Simulation summary

formula & symmetry & system & method & remark & result \\
\hline
MgCdTe2 & P3m1 & - & HSE06@PBE & - & computed maximum bandgap in the neighbourhood of the Fermi energy 2.289 eV; computed occupied-unoccupied gap 2.289 eV \\
lithium gallium germanide LiGaGe & P6_3mc & - & SCAN & doubtful: it includes the strain energy of another functional's geometry & ΔEf -0.29 eV atom⁻¹ \\
GeSSe & P3m1 & neutral Se-on-S antisite (Se(S)) (site 1 of 2), 24-atom cell, from the pure elements & PBE+D3 & - & ΔEf 0.18 eV \\
baddeleyite TiO2(0 0 1) slab & - & 5.0 Å film & DFT (PBE) & - & average nearest-neighbor distance ⟨dNN⟩ 1.822 Å; height difference between the highest and lowest nuclei in the film 4.223 Å; shortest interatomic distance 1.790 Å \\
Cu3Sn & P63/mmc & neutral Sn vacancy, 24-atom cell & r2SCAN meta-GGA & - & average outward displacement of the defect's nearest neighbors -0.070 Å; largest host-atom relaxation distance 0.161 Å \\
cadmium mercury sulfide Cd2HgS3 & P3m1 & Cu-for-Hg substitution (Cu(Hg)), 1 in 4 & PBE+D3(BJ)+U & doubtful & total spin moment ms of the cell 0.444 μB; maximum site-projected spin moment 0.118 μB \\
potassium silver gold arsenide K4AgAuAs2 & C2/m & - & DFT (PBEsol) & doubtful & average high-frequency dielectric constant 7.510; directionally averaged long-wavelength refractive index 2.740 \\
MgZn2O3 & R3 & neutral Mg vacancy (site 1 of 2), 24-atom cell, from the pure elements & r2SCAN+D3(BJ) & doubtful: it includes the strain energy of another functional's geometry & ΔEf 9.04 eV \\
ordered Sb2Se1.5Te1.5(0 1 0) slab & C2/m & 8.3 Å film & WC & doubtful: it includes the strain energy of another functional's geometry & surface formation energy 0.46 J/m2 \\
titanium nickel silicide TiNiSi2 & P4/mmm & neutral missing Ni atom (V(Ni)), 32-atom cell, from the pure elements & DFT (PBE) & doubtful: it includes the strain energy of another functional's geometry & ΔEf 0.93 eV \\
ordered Ga0.75Al0.25As & P-4m2 & Si-for-Ga substitution (Si(Ga)) (site 2 of 2), under +1% of biaxial strain in the (001) plane, 1 in 12 & DFT (PBEsol) & - & substitution energy 1.24 eV \\
PbSb2Te4 & R-3m & - & DFT-LDA & - & computed occupied-unoccupied gap 0.084 eV \\
wolframite-type ScTaO4 & - & - & r2SCAN+D3(BJ) & - & ΔEf -3.51 eV atom⁻¹ \\
hafnium vanadium selenide Hf2VSe6 & C2/m & nanosheet, 2 layers & PBE+D3(BJ) & - & net magnetic moment μ 0.13 μB per atom \\
ordered Si0.5Ge0.5 & I-4m2 & In-for-Si substitution (In(Si)) (next to 2 Ge and 2 Si), 1 in 15 & DFT (PBEsol) & - & substitution energy 0.92 eV \\
ordered AlIn0.5Ga1.5As2N & Cm & - & DFT (PBE) & doubtful: it includes the strain energy of another functional's geometry & ΔEf -0.34 eV atom⁻¹ \\